tetragonal LaCu₂GaGe (P4/nmm, No. 129); r2SCAN; incompressibility 100 GPa
tetragonal La₂NiGa₄Sn₂ (I4/mmm, No. 139); r2SCAN; ħω_p 3.83 eV; RMS Fermi velocity 4.94 ×10⁵ m/s; ρ_0 × λ 18.1 ×10⁻¹⁶ Ω m²; minimum plasma energy ħω_p 3.72 eV; largest principal plasma frequency 3.88 eV; product of bulk resistivity and mean free path (ρ_0λ) along the optimal axis 17.9 ×10⁻¹⁶ Ω m²
Ba2AlGe (Amm2); r2SCAN; imaginary part of the interband dielectric function at 3 eV 12; imaginary part of the interband dielectric function at 5 eV 5.4
hexagonal ZrWIr₆ (P-6m2, No. 187); r2SCAN; EFG tensor eigenvalue V_zz for Zr -2.92 ×10²¹ V/m²; η_Q(Zr) 0.00; Zr NQCC (absolute value) 12.4 MHz; max. NQR freq. (Zr) 3.72 MHz; EFG tensor eigenvalue V_zz for W -5.64 ×10²¹ V/m²; η_Q(W) 0.00
NbW6Mo (Cmmm); r2SCAN; Mo NQCC (absolute value) 1.23 MHz; max. NQR freq. (Mo) 0.369 MHz
monoclinic Ti₃TaO₈ (P2, No. 3); r²SCAN+U; average Bader charge of Ti 2.32 e; average Bader charge of Ta 3.02 e; average Bader charge of O -1.25 e
monoclinic CH₆GeI₃N₃ (P2₁/c, No. 14); r²SCAN+rVV10; average atomic basin volume of germanium from Bader analysis 19.8 Å³; average atomic basin volume of carbon from Bader analysis 4.5 Å³; average atomic basin volume of nitrogen from Bader analysis 17.6 Å³; average atomic basin volume of hydrogen from Bader analysis 3.5 Å³; average atomic basin volume of iodine from Bader analysis 50.3 Å³
orthorhombic Hf(SO₄)₂ (Pnma, No. 62); r²SCAN shifted to the HSE06 gap; zero-frequency electronic refractive index 1.75; optical permittivity ε_opt 3.08; real part of the complex refractive index at 589 nm 1.77; long-wavelength Δn 0.015; birefringence at a wavelength of 589 nm 0.017; Abbe number 57
orthorhombic Ba₄PdTi₂O₁₀ (Cmce, No. 64); r2SCAN; energy separation between the two highest valence bands 0.00 eV
tetragonal Hg₂Cd₃SeS₄ (I-4m2, No. 119); r²SCAN+rVV10; ab-plane effective electron mass 0.084 m0; c-axis electron effective mass 0.099 m0
orthorhombic Ir₂AuZn₄ (Cmmm, No. 65); r2SCAN; spectral reflectance R(λ) at 450 nm 40 %; spectral reflectance R(λ) at 550 nm 49 %; spectral reflectance R(λ) at 633 nm 53 %; spectral reflectance R(λ) at 650 nm 54 %
YCoF7 (P21/c); HSE06; maximum absolute local magnetic moment on Co (atomic-sphere integration) 0.90 Bohr magnetons